Calculated properties

OH-terminated α-cristobalite SiO₂(101) bearing 4.9 single Si–OH groups per square nanometer, Sb atom (in C6H19N3Sb; bonded to 3 N, and to O of the surface) of reacted Sb(NMe2)3 (turned into C6H19N3Sb (with H from the slab, on O)), coverage 0.61 × 10¹⁴ cm⁻² by r2SCAN on r2SCAN+rVV10 geometries (remark: other products may be lower) => Bader charge of Sb (ground state) 1.72 e